crystal	system	theory	remark	result
transition state of the gas-phase oxidative addition Ru(acac)2(CO) + HI → RuH(acac)2I(CO)	singlet path, step 1 of 2; acac: acetylacetonate	ωB97X-D3(BJ)	-	I-H distance (bond that the reaction breaks) 1.64 Å; I-H Mayer bond order (bond that the reaction breaks) 0.83; Ru-I distance (bond that the reaction forms) 2.82 Å; Ru-I Mayer bond order (bond that the reaction forms) 0.52; Ru-H distance (bond that the reaction forms) 2.21 Å; Ru-H Mayer bond order (bond that the reaction forms) 0.09
pre-reaction complex of the gas-phase oxidative addition IrCl(CO)2 + HI → IrHClI(CO)2	in the singlet electronic state	ωB97X-D3(BJ)	-	I-H distance (bond that the reaction breaks) 1.62 Å; I-H Mayer bond order (bond that the reaction breaks) 0.93; Ir-I distance (bond that the reaction forms) 2.66 Å; Ir-I Mayer bond order (bond that the reaction forms) 0.48; Ir-H distance (bond that the reaction forms) 3.14 Å; Ir-H Mayer bond order (bond that the reaction forms) 0.00
gas-phase reaction of CoCl2 with HI giving the oxidative-addition product CoHCl2I	-	ωB97X-D3(BJ)	spin-contaminated; a species has a lower, rearranged form	I-H distance (broken bond, in the product) 3.73 Å; I-H Mayer bond order (broken bond, in the product) 0.00; Co-I distance (new bond in the product) 2.61 Å; Co-I Mayer bond order (new bond in the product) 0.58; Co-H distance (new bond in the product) 1.46 Å; Co-H Mayer bond order (new bond in the product) 0.82